DFT results

According to PBEsol, Ir3Zn4 (space group R-3m) has a minimum optical phonon frequency ω_min at the Γ point (imaginary modes negative) of 65.99 cm⁻¹.
According to PBEsol, Cs2NaTa3O9 (space group P-3m1) has a minimum optical phonon frequency ω_min at the Γ point (imaginary modes negative) of -143.8 cm⁻¹, an average ε∞ of 6.060 and a polarization-averaged long-wavelength refractive index of 2.462.